Computed values

We ran r2SCAN on a neutral Ni-on-Ir antisite in Ru4IrNiAl4 (P4mm) (40-atom cell) and found that its average nearest-neighbor outward relaxation at the defect site is -0.072 Å and its greatest distance moved by any host atom is 0.247 Å.
When a neutral N vacancy (next to 1 Al, 3 In and 2 Sc) in ScInAlN3 (P2/m) (48-atom host supercell) is calculated with r2SCAN, the average nearest-neighbor outward relaxation at the defect site is 0.034 Å and the greatest distance moved by any host atom is 0.248 Å.
We ran r2SCAN on neutral antisite Cd on the Zn sublattice (site 1 of 2) in ordered Cd0.5Zn0.5Se (R3m) (32-atom host supercell) and found that its average nearest-neighbor outward relaxation at the defect site is 0.137 Å and its greatest distance moved by any host atom is 0.146 Å.
We ran r2SCAN+D3(BJ) on a neutral Se vacancy (next to 4 Zn) in Zn3In2Se6 (P3m1) (33-atom host supercell) and found that its average nearest-neighbor outward relaxation at the defect site is 0.752 Å and its greatest distance moved by any host atom is 0.865 Å.
When neutral antisite P on the Al sublattice (site 2 of 2) in Ga4Al2N5P (R3) (24-atom host supercell) is calculated with HSE06, the average nearest-neighbor outward relaxation at the defect site is 0.188 Å and the greatest distance moved by any host atom is 0.493 Å.
We ran r2SCAN on neutral antisite Ag on the Sc sublattice (8-fold site) in Sc4PdAg3 (P4/mmm) (32-atom host supercell) and found that its average nearest-neighbor outward relaxation at the defect site is 0.008 Å and its greatest distance moved by any host atom is 0.078 Å.
When neutral antisite Ga on the P sublattice (site 1 of 2) in Ga3Al3N4P2 (P3m1) (36-atom host supercell) is calculated with r2SCAN, the average nearest-neighbor outward relaxation at the defect site is 0.029 Å and the greatest distance moved by any host atom is 0.201 Å.
When a neutral Ge-on-Ca antisite in Ca2Cu4ZnGe3 (P-4m2) (30-atom cell) is calculated with r2SCAN, the average nearest-neighbor outward relaxation at the defect site is -0.009 Å and the greatest distance moved by any host atom is 0.157 Å.
We ran r2SCAN on neutral antisite Ta on the Nb sublattice (site 6 of 6) in TaNb6C3N4 (Cm) (42-atom host supercell) and found that its average nearest-neighbor outward relaxation at the defect site is -0.013 Å and its greatest distance moved by any host atom is 0.017 Å.
When a neutral Ba vacancy in Ba2CuO2F (R-3m) (42-atom host supercell) is calculated with r2SCAN, the average nearest-neighbor outward relaxation at the defect site is 0.311 Å and the greatest distance moved by any host atom is 0.364 Å.
When neutral antisite Co on the Ga sublattice in Y2Co2Ga (P4/mbm) (30-atom host supercell) is calculated with r2SCAN, the average nearest-neighbor outward relaxation at the defect site is -0.293 Å and the greatest distance moved by any host atom is 0.326 Å.
When a neutral O vacancy (site 2 of 3) in BaO6Br2 (C2/c) (36-atom host supercell) is calculated with HSE06, the average nearest-neighbor outward relaxation at the defect site is 0.065 Å and the greatest distance moved by any host atom is 0.279 Å.
We ran r2SCAN on a neutral Ga vacancy (site 4 of 4) in Ga4Al3N7 (Cm) (28-atom cell) and found that its average nearest-neighbor outward relaxation at the defect site is 0.178 Å and its greatest distance moved by any host atom is 0.204 Å.
When a neutral Fe vacancy in TbFe4Al8 (I4/mmm) (26-atom host supercell) is calculated with PBEsol, the average nearest-neighbor outward relaxation at the defect site is 0.010 Å and the greatest distance moved by any host atom is 0.062 Å.
When neutral antisite Sn on the Ge sublattice (site 5 of 5) in SnGe11 (C222) (24-atom host supercell) is calculated with r2SCAN, the average nearest-neighbor outward relaxation at the defect site is 0.117 Å and the greatest distance moved by any host atom is 0.130 Å.
We ran r2SCAN on a neutral Al vacancy (next to 9 Al and 3 Ni) in NiCuAl2 (Cm) (36-atom host supercell) and found that its average nearest-neighbor outward relaxation at the defect site is -0.040 Å and its greatest distance moved by any host atom is 0.092 Å.